First-principles data

With ωB97X-D3(BJ), we obtain for the reaction MoI₄(g) + Si₂H₆(g) → Mo(SiH₃)I₃(g) + SiH₃I(g) a distance between the Mo and I atoms of the reacting bond in the first reactant of 2.53 Å, a Mayer bond order (MBO) of the reactive Mo–I bond in the first reactant of 1.28, a Hirshfeld stockholder charge of the first reactant's molybdenum atom of 0.34 e, a d(Si–Si) of the reacting bond in the second reactant of 2.33 Å, a MBO of the reacting Si–Si bond in reactant 2 of 0.95 and a Hirshfeld charge q(Si) at the reaction centre of the second reactant of 0.2 e.
Calculations on an Ge atom dissolved interstitially in amorphous Ir₄₅Ta₅₅ (relaxed from the largest voids, mean over sites) with r²SCAN (remark: not checked against measurements; a learned potential made the glass; some hops end in hardly any well) yield a solution energy at the easiest hop's saddle against bulk Ge of 1.13 eV.
Calculations on an In atom (neighbours O at 2.07, 2.11, 2.21, 2.21 and 2.29 Å; nearest metal Zn at 3.32 Å; 5.21 Å from the defect) at an O vacancy holding one H (charge 0; as H on metal; the missing O was bonded to 2 In, 1 Ga and 1 Zn; nearest metals Zn at 1.9 Å, Ga at 2.0 Å, In at 2.5 Å, In at 3.0 Å and In at 3.6 Å) in amorphous In-Ga-Zn-O (In:Ga:Zn = 3:2:1) with HSE06 on r2SCAN geometries (remark: not checked against measurements; a learned potential made the glass; it may ionize in a larger cell; this method's Ga and In couplings were 30 to 70% too small in two measured radicals; the isotropic part lacks core polarization; this form is never the stable one in HSE06) yield an A_iso(¹¹⁵In) of 517 MHz, a principal value of A(¹¹⁵In) with the smallest magnitude of 510 MHz, a ¹¹⁵In hyperfine interaction along the principal axis of second-strongest coupling of 510 MHz and a ¹¹⁵In A-tensor principal value (largest by absolute value) of 531 MHz.
With HSE06, we obtain for a Ga vacancy with added H near the interface of amorphous HfO2 on amorphous InGaZnO4 (1.0 Å into the amorphous InGaZnO4 from interface 1) (remark: one site in one model; one charge is only metastable; the glass itself may hold the carrier; includes a wider rearrangement of the stack; this method missed its lab check) a (0/-1) charge transition level above the a-InGaZnO₄ VBM of 3.59 eV.